First-principles data

Calculations on a Ga atom (bonded to 4 O; 2.39 Å from the defect) at interstitial H (charge -1; as a hydroxyl; nearest metals Ga at 2.4 Å, In at 2.6 Å, In at 2.8 Å, Ga at 2.8 Å and In at 2.8 Å) in underdense amorphous InGaZnO4 of density 5.53 g/cm³ with HSE06 on r2SCAN geometries (remark: such values missed their lab check; a learned potential made the glass; the structure isn't a minimum in HSE06; metals trap two of the electrons, and in HSE06 such forms are almost never as stable as charge +1; includes a lasting rearrangement of the glass) yield a NQCC C_Q for Ga-71 of 8.4 MHz.